CuI2O6 (space group P21), N replacing O (NO) (site 3 of 6), 1 out of 24 | r2SCAN+rVV10 (remark: doubtful: it includes the strain energy of another functional's geometry) | substitution energy: 4.14 eV
Zn6CdMgS8 (space group P-42m), neutral Zn vacancy (VZn) (site 2 of 3), 32-atom host supercell | SOGGA (remark: doubtful: the moment doesn't fit the electron count, so bands are partly filled on this k-mesh) | net spin moment of the cell: 0.840 μB | largest spin moment on one atom: 0.140 μB
InCuAgAu2 (space group R3m), (11-20) face, 8.9 Å thin film | DFT-r2SCAN (remark: doubtful) | density of states within about 0.2 eV of the Fermi level: 0.331 states/eV per atom
yttrium(III) telluride (space group Fddd), (001) face, 19.3 Å thin film | DFT-HSE06 | electron affinity: 3.90 eV
Sn15BeRu8 (space group Imm2) | TM | density of states within about 0.4 eV of the Fermi level: 0.639 states/eV per atom
MnRb3H5 (space group I4/mcm), neutral Mn vacancy (VMn), 36-atom host supercell | DFT-HSE06 (remark: not the ground state; doubtful: the cell, or its vacuum, may be too small for this result) | theoretical widest gap near the Fermi level: 3.217 eV | theoretical gap between filled and empty levels: 3.217 eV
W3NbS3Se5 (space group P3m1), N replacing S (NS) (site 1 of 3), 1 out of 9 | rVV10 | substitution energy: 1.74 eV
Mo2SrSi2C (space group P4/mmm), neutral Si vacancy (VSi), 24-atom host supercell | DFT-r2SCAN | mean outward shift of the defect site's first shell of neighbours: 0.105 Å | largest shift of a host atom: 0.134 Å
CuCoF6 (space group C2/m), Ag replacing Cu (AgCu), 1 out of 4 | BEEF-vdW (remark: doubtful: the cells may be in different spin or electronic states, so their differences needn't come from the stated change) | net spin moment of the cell: 16.02 μB
RbKSe5 (space group Cm), (010) surface, 8.4 Å film | r2SCAN+D3(BJ) | ionization energy: 4.48 eV
Ru4VZr5 (space group P4/mmm) | DFT-r2SCAN (remark: not the ground state; doubtful) | density of states within about 0.2 eV of the Fermi level: 0.618 states/eV per atom
bixbyite indium oxide | r2SCAN+D3(BJ) | energy of formation: -1.90 eV/atom; vs experimental value: formation enthalpy -221.3 kcal/mol, or -1.919 eV/atom (298 K)
CoRh3Ti4 (space group P4/mmm) | DFT-r2SCAN | density of states within about 0.4 eV of the Fermi level: 0.947 states/eV per atom | largest spin moment on one atom: 1.465 μB
CoPt3Al4 (space group R3) | EAM (force field) | highest zone-centre vibration of the computed cell: 323.7 cm⁻¹ | energy of mixing from PtAl and CoAl in the P213 structure: -12.89 meV/atom
Ba2GeTe4 (space group P21/m) | DFT-PBEsol | energy of formation: -1.02 eV/atom
Sn2Cs2Cl5I (space group Amm2), O replacing Cl (OCl) (site 1 of 3), 1 out of 20 | DFT-HSE06 (remark: doubtful: the run may have ended in a false, metastable or unconverged electronic or spin state) | theoretical widest gap near the Fermi level: 2.011 eV | theoretical gap between filled and empty levels: 0.000 eV
TlLi2AsS4 (space group I-42m) | DFT-PBEsol | bulk modulus: 31 GPa
NaAg11Sb4O16 (space group P2) | DFT-HSE06 (remark: doubtful: the cell and its end members may not have kept one structure) | energy of mixing from Ag3SbO4 and Na3SbO4 in the P4122 structure: -0.962 meV/atom
CoTeBr (space group Cm), I replacing Te (ITe), 1 out of 12 | rVV10 (remark: doubtful) | substitution energy: 0.07 eV
In3Al4P2As5 (space group P1), Si substituting for P (site 2 of 2), 1 in 4 | r2SCAN+D3(BJ)-ATM | theoretical widest gap near the Fermi level: 1.396 eV | theoretical gap between filled and empty levels: 0.000 eV
Ti4Fe2Ir4Pd2Zn3Ga (space group Fmm2) | HISS (remark: doubtful: it includes the strain energy of another functional's geometry) | energy of mixing from Ti2FeIr2PdZn2 and Ti2FeIr2PdGa2 in the P-4m2 structure: -20.55 meV/atom
Fe3Mg2P (space group R-3m), Zn replacing Fe (ZnFe), 1 out of 12 | AM05 (remark: not the ground state; doubtful: it includes the strain energy of another functional's geometry) | substitution energy: 0.26 eV
Ni7Co2Fe3 (space group C2), (001) face, 12.1 Å thin film | DFT-PBEsol | surface energy: 2.52 J/m2
SnV2TaS8 (space group P2/m) | r2SCAN+D3(BJ) | lattice constant a: 6.056 Å | lattice constant b: 3.426 Å | lattice constant c: 11.50 Å
Mn2LaGeSi (space group I4mm), Mo replacing Mn (MoMn), 1 out of 10 | DFT-HSE06 | density of states within about 0.4 eV of the Fermi level: 0.332 states/eV per atom | spin polarisation near the Fermi level: -16.16 % | net spin moment of the cell: 37.91 μB | largest spin moment on one atom: 4.279 μB
RbC (space group Pnma), neutral He interstitial (He_i), supercell of 32 atoms, under rubidium-rich conditions | DFT-HSE06 | defect formation energy: 0.28 eV
Ba2HfZrF12 (space group C222) | DFT-HSE06 | energy of mixing from BaZrF6 and BaHfF6 in the Cmme structure: 0.041 meV/atom
ordered Rb0.75K0.25Cl2 (space group P1) | DFT-PBEsol | theoretical band gap: 2.70 eV
TiSc3N4 (space group Cmmm) | r2SCAN+rVV10 | density of states within about 0.4 eV of the Fermi level: 0.189 states/eV per atom
Ti3ZrHf2N6 (space group Cm) | r2SCAN+rVV10 | energy of formation: -1.98 eV/atom
Au4Ca3Ge2 (space group C2/m), neutral Ge vacancy (VGe), 36 atoms per supercell, pure elements as reference | PET-OMat-S (machine-learned potential) | defect formation energy: 0.95 eV
Co2Ir3Ru2 (space group C2/m), (100) face, 4.3 Å thin film | DFT-PBEsol | work function: 4.89 eV